{"formula": "Ge", "case": "P_i defect, q = -1", "xc": "DFT-PBEsol", "remark": "rough, as its electronic state depends on the k-points; the host's gap nearly or wholly closes in this functional; rough, as an atom is too loosely held to be harmonic; sensitive to a small gap between the defect's levels", "stretching force constant between P and Ge (the 2 nearest Ge) [eV/Å²]": 9.9, "stretching force constant between P and Ge (the 3rd to 4th nearest Ge) [eV/Å²]": 1.4, "stretching force constant between P and Ge (the 5th to 6th nearest Ge) [eV/Å²]": 0.9}